First-principles data

Task: estimate the BEEF-vdW result for CrMoCo8 [P4/m] (remark: doubtful).
Answer: formation enthalpy 0.09 eV per atom

Q: What does PET-OMat-S (machine-learned potential) give for the manganese cobalt fluoride MnCoF6 [R-3] (remark: not the ground state)?
A: The volume per atom is 12.7 Å3/atom.

Q: What does PET-OMat-S (machine-learned potential) give for intermetallic Hf2TiAl [Fm-3m]?
A: The formation enthalpy is -0.10 eV per atom.

Task: estimate the GLLB-SC result for Ti2Ge3C5 [P3m1].
Answer: harmonic mean of the directional hole effective masses 0.498 m_0